Calculated properties

According to vdW-DF2, a 2D form of ordered As₂S₁.₅Se₁.₅ has a VBM depth below vacuum of 6.03 eV.

According to rigid-ion Morse (force field), CoZnO₂ (space group P3m1, no. 156) ((0001) plane strained biaxially by -1%) (remark: not the ground state) has a V/N of 11.7 Å³ per atom.